First-principles data

the gas-phase protolysis Ru(dmpd)2 + HCl → Ru(dmpd)Cl + Hdmpd (Hdmpd: 2,4-dimethyl-1,3-pentadiene, dmpd: 2,4-dimethylpentadienyl) was studied in ωB97M-V//ωB97X-D3(BJ) (remark: this method missed its lab check on activation energies), where its ΔHTS (298 K, singlet, step 2 of 2, vs. separated reactants) equals 43.2 kJ/mol.

the gas-phase silylation Rh(EtCp)(chd) + SiH4 → Rh(SiH3)(chd) + EtCpH (EtCpH: 1-ethylcyclopentadiene, chd: 1,3-cyclohexadiene) was studied in r2SCAN-D4//ωB97X-D3(BJ) (remark: not checked against measurements; part of the path wasn't followed, so the barrier may be higher), where its ΔHTS (298 K, singlet, step 2 of 2, vs. separated reactants) equals 54.5 kJ/mol.

CoCl2 + SiH4 → CoH(SiH3)Cl2 (gas phase, oxidative addition) was studied in r2SCAN-D4//ωB97X-D3(BJ) (remark: the same calculation in ωB97M-V missed its lab check on activation energies; a lower saddle may exist; part of the path wasn't followed, so the barrier may be higher), where its transition-state enthalpy at 298 K (relative to the separated reactants, sextet path) equals 303.7 kJ/mol.

Within r2SCAN-D4//ωB97X-D3(BJ), the gas-phase reaction Si(OCH3)3(CH2CH2CH3) + Si(NH2)4 → Si(NH2)(OCH3)2(CH2CH2CH3) + Si(NH2)3(OCH3) (second reactant: a molecular model of an amino group; surface modeled: silicon nitride) (remark: not checked against measurements; a lower saddle may exist) is found to have a ΔHTS (298 K, singlet, step 1 of 2, vs. separated reactants) of 67.5 kJ/mol.

Within PBE0-D3(BJ)//ωB97X-D3(BJ), the gas-phase reaction of Ir(acac)(CO)2 with SiCl4 to give IrCl(CO)2 and SiCl3OC(CH3)(CHC(CH3)(O)) by ligand exchange (acac: acetylacetonate) (remark: not checked against measurements) is found to have a ΔHTS (298 K, singlet, step 1 of 2, vs. separated reactants) of 92.1 kJ/mol.

Within CCSD(T)//ωB97X-D3(BJ), the ligand redistribution SiF4(g) + AlH(CH3)2(g) → SiHF3(g) + Al(CH3)2F(g) (remark: not checked against measurements) is found to have a ΔHTS (298 K, singlet, step 1 of 2, vs. separated reactants) of -12.5 kJ/mol.

Within CCSD(T)//ωB97X-D3(BJ), the ligand redistribution RuCl2(CO)3(g) + AlH3(g) → RuHCl(CO)3(g) + AlH2Cl(g) (remark: not checked against measurements; its basis overbinds saddles with such heavy atoms, so the barrier is probably too low) is found to have a ΔHTS (298 K, singlet, step 2 of 2, vs. separated reactants) of -243.6 kJ/mol.

the reaction in which gaseous TiI4 and Al(N(CH3)2)3 swap ligands to produce gaseous Ti(N(CH3)2)I3 and Al(N(CH3)2)2I was studied in PBE0-D3(BJ)//ωB97X-D3(BJ) (remark: not checked against measurements; part of the path wasn't followed, so the barrier may be higher), where its enthalpy of activation at 298 K measured from the separated reactants along the singlet path equals -22.3 kJ/mol.

Within r2SCAN-D4//ωB97X-D3(BJ), the gas-phase reaction HfCp2Cl2 + HOSiH2OSiH2OH → Hf(OSiH2OSiH2OH)CpCl2 + CpH (path: direct proton transfer from the second OH; second reactant: a molecular model of a pair of neighbouring silanols; surface modeled: silica) (remark: not checked against measurements; part of the path wasn't followed, so the barrier may be higher; a far lower saddle may exist) is found to have a ΔHTS (298 K, singlet, step 1 of 2, vs. separated reactants) of 12.0 kJ/mol.

the gas-phase abstraction RhCl(PF3)2 + H → Rh(PF3)2 + HCl was studied in ωB97M-V//ωB97X-D3(BJ) (remark: this method missed its lab check on activation energies; the saddle lies below the separated products; part of the path wasn't followed, so the barrier may be higher), where its transition-state enthalpy at 298 K (relative to the separated reactants, doublet path) equals -125.7 kJ/mol.

the vapor-phase reaction of Cu(acac)2 with AlH3 to form CuH(acac) and AlH2(acac) (acac: acetylacetonate) was studied in PW6B95-D3(BJ)//ωB97X-D3(BJ) (remark: not checked against measurements; a far lower saddle may exist), where its transition-state enthalpy at 298 K (relative to the separated reactants, doublet path, step 2 of 2) equals -120.6 kJ/mol.

the gas-phase reaction RuCp2 + SiH(OSiH3)3 → RuHCp + Si(OSiH3)3(cyclo[CHCHCHCHCH]) (second reactant: a molecular model of a hydride; surface modeled: silica) was studied in r2SCAN-D4//ωB97X-D3(BJ) (remark: not checked against measurements), where its ΔHTS (298 K, singlet, step 2 of 2, vs. separated reactants) equals 186.4 kJ/mol.

Within ωB97M-V//ωB97X-D3(BJ), the ligand redistribution TaI5(g) + AlH3(g) → TaHI4(g) + AlH2I(g) (remark: not checked against measurements) is found to have a ΔHTS (298 K, singlet, step 2 of 2, vs. separated reactants) of -104.5 kJ/mol.

Within PW6B95-D3(BJ)//ωB97X-D3(BJ), Ni(PF3)3 + HI → NiHI(PF3)3 (gas phase, oxidative addition) (remark: the same calculation in ωB97M-V missed its lab check on activation energies) is found to have a ΔHTS (298 K, singlet, step 2 of 2, vs. separated reactants) of -54.9 kJ/mol.

the gas-phase silylation Pt(CH3)2(cod) + Si2H6 → Pt(SiH3)(CH3)(cod) + SiH3CH3 (cod: 1,5-cyclooctadiene) was studied in r2SCAN-D4//ωB97X-D3(BJ) (remark: not checked against measurements), where its ΔHTS (298 K, singlet, step 2 of 2, vs. separated reactants) equals 27.1 kJ/mol.

Within PBE0-D3(BJ)//ωB97X-D3(BJ), the gas-phase ligand exchange Pt(CH3)2(cod) + AlCl3 → Pt(CH3)(cod)Cl + Al(CH3)Cl2 (cod: 1,5-cyclooctadiene) (remark: not checked against measurements; the saddle lies below the separated products; part of the path wasn't followed, so the barrier may be higher) is found to have an enthalpy of activation at 298 K measured from the separated reactants along the singlet path of -68.1 kJ/mol.

Within CCSD(T)//ωB97X-D3(BJ), the ligand redistribution SiCl4(g) + AlH3(g) → SiHCl3(g) + AlH2Cl(g) (remark: not checked against measurements) is found to have a ΔHTS (298 K, singlet, step 2 of 2, vs. separated reactants) of 11.6 kJ/mol.

the gas-phase reaction Hf(N(CH3)2)3Cp + SiH(NH2)3 → HfH(N(CH3)2)2Cp + Si(NH2)3(N(CH3)2) (second reactant: a molecular model of a hydride on nitride; surface modeled: silicon nitride) was studied in r2SCAN-D4//ωB97X-D3(BJ) (remark: not checked against measurements), where its ΔHTS (298 K, singlet, step 2 of 2, vs. separated reactants) equals 29.0 kJ/mol.

Within PBE0-D3(BJ)//ωB97X-D3(BJ), Pt(CH3)2(CO) + H2 → PtH2(CH3)2(CO) (gas phase, oxidative addition) (remark: the same calculation in ωB97M-V missed its lab check on activation energies; strong spin-orbit coupling is left out) is found to have an enthalpy of the transition state at 298 K relative to the separated reactants for step 2 of 2 on the triplet pathway of 180.6 kJ/mol.

Within PW6B95-D3(BJ)//ωB97X-D3(BJ), the gas-phase reaction NH3 + Si(OH)3(Si(OH)3) → SiH(OH)3 + Si(OH)3(NH2) (second reactant: a molecular model of an oxygen vacancy, which is an Si-Si bond; surface modeled: silica) (remark: not checked against measurements; another of the model's groups binds in the highest saddle, which may lie too low; one step's saddle wasn't found in DFT) is found to have a ΔHTS (298 K, singlet, step 1 of 2, vs. separated reactants) of 79.6 kJ/mol.

the gas-phase insertion HfF4 + SiH2 → Hf(SiH2F)F3 was studied in PBE0-D3(BJ)//ωB97X-D3(BJ) (remark: the same calculation in ωB97M-V missed its lab check on activation energies), where its ΔHTS (298 K, singlet, step 2 of 2, vs. separated reactants) equals -120.0 kJ/mol.

Within r2SCAN-D4//ωB97X-D3(BJ), the gas-phase ligand exchange Pt(acac)2 + SiH2Cl2 → Pt(acac)Cl + SiH2ClOC(CH3)(CHC(CH3)(O)) (acac: acetylacetonate) (remark: not checked against measurements) is found to have a ΔHTS (298 K, singlet, step 1 of 2, vs. separated reactants) of 113.7 kJ/mol.

Within CCSD(T)//ωB97X-D3(BJ), RhCl3 + SiH4 → RhH(SiH3)Cl3 (gas phase, oxidative addition) (remark: the same calculation in ωB97M-V missed its lab check on activation energies; a ground state's spin is unsure; its basis overbinds saddles with such heavy atoms, so the barrier is probably too low) is found to have a ΔHTS (298 K, singlet, step 2 of 2, vs. separated reactants) of -63.8 kJ/mol.

the gas-phase silylation Ir(C2H4)2Cp + SiH4 → Ir(C2H4)2(SiH3) + CpH was studied in ωB97M-V//ωB97X-D3(BJ) (remark: not checked against measurements), where its ΔHTS (298 K, singlet, step 1 of 2, vs. separated reactants) equals 105.3 kJ/mol.

Within CCSD(T)//ωB97X-D3(BJ), the gas-phase insertion MoOCl3 + SiCl2 → MoO(SiCl3)Cl2 (remark: the same calculation in ωB97M-V missed its lab check on activation energies; its basis overbinds saddles with such heavy atoms, so the barrier is probably too low) is found to have a transition-state enthalpy at 298 K (relative to the separated reactants, doublet path, step 2 of 2) of -129.4 kJ/mol.

Within PW6B95-D3(BJ)//ωB97X-D3(BJ), the gas-phase oxidative addition Ru(dmbd)(CO)2 + CH4 → RuH(dmbd)(CH3)(CO)2 (dmbd: 2,3-dimethylbutadiene) (remark: the same calculation in ωB97M-V missed its lab check on activation energies) is found to have a ΔHTS (298 K, singlet, step 1 of 2, vs. separated reactants) of 33.6 kJ/mol.

the gas-phase ligand exchange BBr3 + AlCl3 → BBr2Cl + AlBrCl2 was studied in ωB97M-V//ωB97X-D3(BJ) (remark: not checked against measurements), where its ΔHTS (298 K, singlet, step 2 of 2, vs. separated reactants) equals -30.8 kJ/mol.

the gas-phase reaction MoO2Br2 + Si(OCH3)(OSiH3)3 → MoO(OSi(OSiH3)3)(CH3O)Br2 (second reactant: a molecular model of a methoxy group; surface modeled: silica) was studied in PW6B95-D3(BJ)//ωB97X-D3(BJ) (remark: not checked against measurements; part of the path wasn't followed, so the barrier may be higher), where its enthalpy of activation at 298 K measured from the separated reactants along the singlet path equals 26.6 kJ/mol.

Within CCSD(T)//ωB97X-D3(BJ), RhCl3 + H2 → RhH2Cl3 (gas phase, oxidative addition) (remark: the same calculation in ωB97M-V missed its lab check on activation energies; a ground state's spin is unsure; one step's saddle wasn't found in DFT; a far lower saddle may exist; its basis overbinds saddles with such heavy atoms, so the barrier is probably too low) is found to have a ΔHTS (298 K, singlet, step 2 of 2, vs. separated reactants) of -2.2 kJ/mol.

Within r2SCAN-D4//ωB97X-D3(BJ), the gas-phase reaction Hf(N(CH3)2)4 + cyclo[NHSiH2NHSiH2] → Hf(NHSiH2NHSiH2N(CH3)2)(N(CH3)2)3 (second reactant: a molecular model of a silazane ring of two Si; surface modeled: silicon nitride) (remark: not checked against measurements; a structure keeps a stray imaginary mode) is found to have a ΔHTS (298 K, singlet, step 2 of 2, vs. separated reactants) of -71.8 kJ/mol.

the ligand redistribution NbBr5(g) + AlH3(g) → NbHBr4(g) + AlH2Br(g) was studied in PBE0-D3(BJ)//ωB97X-D3(BJ) (remark: not checked against measurements), where its ΔHTS (298 K, singlet, step 2 of 2, vs. separated reactants) equals -115.1 kJ/mol.

the reaction of IrF6 with HI to form IrF5I and HF in the gas phase was studied in ωB97M-V//ωB97X-D3(BJ) (remark: this method missed its lab check on activation energies; strong spin-orbit coupling is left out), where its transition-state enthalpy at 298 K (relative to the separated reactants, quartet path, step 2 of 2) equals -24.0 kJ/mol.